DFT-r2SCAN run on InGaZnO4 (amorphous, low density, 5.53 g/cm³), O atom (bonded to 4 In; 3.35 Å from the defect) at an O vacancy holding one H (charge -1; as H on metal; the missing O was bonded to 2 In and 1 Zn; nearest metals Zn at 1.7 Å, In at 1.7 Å, In at 2.3 Å, Zn at 3.2 Å and In at 3.3 Å) (remark: not checked against measurements; a learned potential made the glass; metals trap two of the electrons, and in HSE06 such forms are almost never as stable as charge +1; without the cell's charged background, about 0.2 eV higher per unit of positive charge; with the core hole its sign may differ) finished: initial-state oxygen 1s core-electron binding energy minus its mean value in the film without defects = -0.56 eV, initial-state ΔBE(O 1s) vs. the same atom without the defect = -0.20 eV